Simulation summary

HSE gives CdZn3Se4(1 1 0) surface (P-43m) (terminated by Se over 2 Zn, from the bulk band edges) a conduction band minimum below the vacuum level of 4.23 eV.

r²SCAN predicts that the (100) surface of Zn5SeS4 (I-4m2) (ending in Zn5SeS4 over Zn5SeS4) has a surface formation energy of 0.51 J/m².

r²SCAN gives a dilute Ga solute in Ni2GeSi (P21/m) (remark: it replaces Si) a dissolution enthalpy under solute-saturated conditions of -0.04 eV and a ΔV of 1.9 Å³ per solute atom.

r²SCAN predicts that the (10-11) surface of ZrTaC2 (R-3m) (ending in C over Ta) has a vacuum work function of 5.51 eV.

PBE0 gives a nearest-neighbor Al_Hf–Zr_Hf pair in monoclinic HfO2 (remark: the host may rearrange around Al_Hf–Zr_Hf(+1)) a (0/+) charge transition level above the VBM of 0.86 eV.

r²SCAN with HSE06 band edges predicts that Vac_Mg in alpha-Mg2V2O7 (P21/c) (site 4e, (x, y, z) = (0.31, 0.11, 0.18), μ limit with the lowest defect E_form) has a defect formation energy at the valence band maximum (q = +3) of 2.06 eV, a defect formation energy at the valence band maximum (q = +1) of 2.12 eV and a defect formation energy at the valence band maximum (q = -2) of 7.44 eV.

r²SCAN gives AlSiCN(11-20) surface (P3m1) (terminated by AlSiCN over AlSiCN, from the bulk band edges) a conduction band minimum below the vacuum level of 1.90 eV.

r²SCAN with HSE06 band edges predicts that O_F in Ba(AsF6)F (P-1) (atomic position 2i: 0.13, 0.18, 0.58) has a luminescence band width at 300 K for capture of an electron by the defect with charge 0 of 0.91 eV.

r²SCAN+U predicts that a chemically disordered alloy of Co0.25Mg0.75F2 (P42/mnm) has an E_f of -3.48 eV per atom.

r²SCAN+rVV10 with HSE06 band edges predicts that P on Se's site in CsAs2Se3 (Pnma) (site 8d at 0.14 0.01 0.85) has a zero-phonon transition energy for electron capture by the q = 0 defect of 1.21 eV, an E_rel (e⁻ capture at q = 0) of 0.35 eV, an average phonon energy for electron capture in charge state 0 of 18 meV, a Huang–Rhys factor S (lower bound, electron capture, q = 0) of 18.9, a classical barrier for nonradiative electron capture in the 0 charge state of 0.53 eV and a luminescence band maximum for radiative capture of an electron by the defect with charge 0 of 0.86 eV.

r²SCAN predicts that MgSi2B12(1 0 0) surface (Pnma) (terminated by Mg over 2 Si) has an offset of occupied surface levels above the VB edge of 0.95 eV, an unoccupied surface-state position below the conduction band edge of 0.82 eV and a directionally averaged tensile surface stress of 0.4 N/m.

r²SCAN predicts that Gd2WO6(1 2 0) surface (P212121) (terminated by a half-occupied layer of O over a half-occupied layer of O and O) has a local magnetic moment of the topmost Gd atoms of 6.81 μ_B.